compound, space group, system, functional, remark, result
tetragonal Ac5GeTe4, No. 87, -, "r2SCAN+rVV10, for the best-conducting or the mean polarisation", -, energy of the lowest plasmon for the best-conducting or the mean polarisation 1.38 eV
tetragonal Nb2Se, No. 129, -, r2SCAN+rVV10, -, width of the hyperbolic range of photon energy 0.00 eV; chroma C* 5; lightness L* 76; redness a* 1; yellowness b* 5; least plasma energy over polarisations 2.05 eV
tetragonal AlZnTi2, No. 123, (111) face, DFT (r2SCAN), -, work function 4.29 eV
tetragonal Al5FeMg, No. 123, -, DFT (r2SCAN), -, bulk modulus 84 GPa
Al2SnO4F2, Pnma, -, DFT (r2SCAN), -, lattice thermal conductivity along a at 300 K by the Boltzmann equation in r2SCAN 8.12 W/(m K); lattice thermal conductivity along b at 300 K by the Boltzmann equation in r2SCAN 9.23 W/(m K); lattice thermal conductivity along c at 300 K by the Boltzmann equation in r2SCAN 7.92 W/(m K); free path beyond which half of the heat is carried at 300 K by the Boltzmann equation in r2SCAN 45.8 nm; mean lattice thermal conductivity with one isotope of each element at 300 K by the Boltzmann equation in r2SCAN 8.56 W/(m K); share of the heat-carrying phonons' scattering that is by four-phonon collisions at 300 K by the Boltzmann equation in r2SCAN 2.7 %
rock-salt CaO, -, -, "PBEsol, with HSE06's band energies", -, "acoustic phonons' share of the electrons' resistance, to the nearest 5% 0.00 %; momentum relaxation time of electrons 29 fs; electron mobility from full matrix elements, along the best axis 92 cm²/(V s); size of the Seebeck coefficient with 10¹⁸ electrons per cm³, by that model 480 μV/K; electrons' density-of-states mass on HSE06's bands 1.27 mₑ; weighted electron mobility, the mobility times the density-of-states mass to the power 3/2 130 cm²/(V s)"
monoclinic NbAs2, No. 12, (40-1) face, DFT (r2SCAN), -, work function 4.98 eV
orthorhombic AlZn3Tb4, No. 47, -, DFT (r2SCAN), -, energy of formation -0.41 eV per atom
zincblende MgS, -, -, "G0W0@r2SCAN, with spin-orbit coupling where it matters, at 300 K", -, density-of-states mass of the holes by G0W0 3.31 mₑ
monoclinic FeLi4Si2O7, No. 9, -, r2SCAN+U, -, "largest longitudinal piezoelectric strain coefficient 13.7 pC/N; largest longitudinal piezoelectric stress coefficient 1.19 C/m²; largest transverse coefficient e31,f of a clamped film 1.07 C/m²; hydrostatic piezoelectric coefficient 1.8 pC/N; largest piezoelectric shear coefficient 19.6 pC/N"
In6Ti2O13, R-3, -, DD-r2SCANH with spin-orbit coupling, -, calculated band gap 5.05 eV
trigonal Ge2Te3, No. 162, -, vdW-DF3-opt2, -, volume 29.3 Å³ per atom
orthorhombic GaCa2PN4, No. 31, -, DFT (r2SCAN), -, calculated least direct gap 1.76 eV
tetragonal Ta2AlO6, No. 136, "gap: HSE06, wavelength: 589, thickness: 500", "an independent-particle absorption spectrum (r2SCAN, shifted to HSE06's gap)", -, calculated height of the onset of absorption above the band gap 0.07 eV; refractive index at 589 nm 1.88; birefringence at 589 nm 0.138
monoclinic NdSiSe3, No. 14, -, r2SCAN+rVV10, -, density 5.39 g/cm³; energy above competing phases -32 meV/atom
MgCdTeS, R3m, -, hybrid DFT (HSE06), -, calculated band gap 1.61 eV
orthorhombic CuSr2GeSi2, No. 69, -, DFT (PBEsol), -, resistivity at 300 K 58.4 μΩ cm
rhombohedral ZnCdTeSe, No. 160, -, r2SCAN+rVV10, -, lattice thermal conductivity along a at 300 K by the Boltzmann equation in r2SCAN 7.02 W/(m K); lattice thermal conductivity along b at 300 K by the Boltzmann equation in r2SCAN 7.02 W/(m K); lattice thermal conductivity along c at 300 K by the Boltzmann equation in r2SCAN 6.23 W/(m K); free path beyond which half of the heat is carried at 300 K by the Boltzmann equation in r2SCAN 102.3 nm; mean lattice thermal conductivity with one isotope of each element at 300 K by the Boltzmann equation in r2SCAN 6.91 W/(m K); share of the heat-carrying phonons' scattering that is by four-phonon collisions at 300 K by the Boltzmann equation in r2SCAN 20.8 %
tetragonal Pt3YGe, No. 99, -, "r2SCAN+rVV10, from the Fermi surface", -, mean plasma frequency 4.83 eV
orthorhombic W3Gd2O12, No. 60, -, DFT (r2SCAN), -, bulk modulus 34 GPa
cubic Bi3Np, No. 221, -, DFT (r2SCAN), -, bulk modulus 57 GPa
triclinic PaMn3O6, No. 1, -, DFT (r2SCAN), without LO-TO splitting, top optical phonon 622 cm⁻¹
hexagonal Hg3Li, No. 194, -, DFT (r2SCAN), -, net moment 0.00 μB per atom
orthorhombic Re2Sc5C7, No. 65, (041) face, DFT (r2SCAN), -, surface energy 1.49 J/m²